Benchmark for rock-salt LaS (Fm-3m)

### Cohesive energy
| source | value | notes |
|---|---|---|
| r2SCAN+rVV10 | 6.12 eV/atom | calculated |
| r2SCAN | 5.88 eV/atom | calculated |
| PBE | 5.82 eV/atom | calculated |
| experiment | 281.16 kcal/mol, or 6.0961 eV per atom | - |
| experiment | 281 kcal/mol, or 6.093 eV per atom | 298 K |